At the HSEsol level, MgCrTeO6 in P312 shows a volume per atom of 11 Å³ per atom. At the WC level, pyrite-type magnesium peroxide (+3% strain along [001], no Poisson relaxation) (remark: without LO-TO splitting) shows a top zone-centre optical mode of 878 cm⁻¹. According to MS1, AuInTe2 in I-42d has a calculated band-gap energy of 0.0 eV. At the optPBE-vdW level, In4GaPAs4 in Imm2 shows a volume per atom of 28 Å³ per atom.